Simulation summary

According to optB88-vdW//rev-vdW-DF2, CH2C* on Al-terminated Ni2Al3(10-11) (remark: the same calculation in rev-vdW-DF2 missed its lab check) has a formation energy relative to CH4(g) and H2(g) of 1.59 eV.

According to DFT (r2SCAN), an O atom (bonded to 2 In, 1 Ga and 1 Zn at 1.81 to 2.47 Å) in amorphous multicomponent oxide with In, Ga and Zn cations in a mole ratio of 3:2:1 (defect-free, quenched sample 5) (remark: such values missed their lab check; a learned potential made the glass) has a ¹⁷O C_Q of 3.29 MHz and a quadrupole asymmetry parameter η of 0.64.

According to harmonic transition-state theory on RPBE//rev-vdW-DF2, the reaction cyclo[CH(O)CHCHCHCHCH]* → C6H6* + O* on W(110) has a lg(k_fwd/s⁻¹) at 200 °C of 11.2, a lg(k_fwd/s⁻¹) at 300 °C of 11.6, a lg(k_fwd/s⁻¹) at 400 °C of 11.9 and a log10 of the reverse rate constant in s⁻¹ at 300 °C, per site at unit coverages of -6.2.

According to harmonic transition-state theory on optB88-vdW//rev-vdW-DF2, SiH2Cl2* → SiH2Cl* + Cl* on Si-terminated PtSi(011) (b < a < c) with 5.1 F nm⁻² preadsorbed (1.58 nm² cell) (remark: the same calculation in rev-vdW-DF2 missed its lab check on clean surfaces' barriers; the surface itself rearranges; the layer rearranges into a higher form than its reference, and a lower one may exist) has a log10 of the reverse rate constant in s⁻¹ at 300 °C, per site at unit coverages of 2.7.

According to DFT (LDA), an antiparallel bilayer of CdCl2 on HfSe2 midway between AbC AcB and AbC BaC stacking (sites lettered from the bottom, anions in capitals, strained to a common lattice) (remark: not checked against measurements) has an E_tot − E_tot(AbC AcB stacking) of 17.44 meV per unit cell, a d_int (distance between the layers' facing atomic planes) of 3.071 Å and an electrostatic potential of the top vacuum region relative to the bottom one of 74.4 mV.

At the DFT (r2SCAN) level, an O atom (bonded to 3 Zn at 1.86 to 1.93 Å) in amorphous multicomponent oxide with In, Ga and Zn cations in a mole ratio of 1:3:6 (defect-free, quenched sample 8) (remark: such values missed their lab check; a learned potential made the glass) shows a ¹⁷O C_Q of 4.34 MHz and a quadrupole asymmetry parameter η of 0.34.

According to PBEsol (partly with r²SCAN force constants) + T-matrix, a Sb-on-Si substitution in beta-trisilicon tetranitride (P63/m, no. 176) (charge -1, Sb relaxed off the site, like an interstitial beside a vacancy) (remark: not checked against measurements; the defect's scattering is probably a little low; a charged defect's resonance can depend on the cell's size; this method makes the pure crystal's conductivity far too high) has a first (lowest) phonon-scattering resonance frequency, from phase shifts, whether sharp or broad of 3.1 THz.

According to DFT (r2SCAN), the recoil ejection of Ru from the surface of pristine Ru(10-10) (kick 50° from the outward normal at a random open azimuth to the Ru atom, which has 8 Ru-Ru bonds to the surface and is outermost, 0.92 nm² cell at 0 K) (remark: this method missed its lab check on differences between elements' cohesive energies; r2SCAN probably overstates the slab's magnetism) has a neutral Ru removal energy at frozen geometry of 7.68 eV.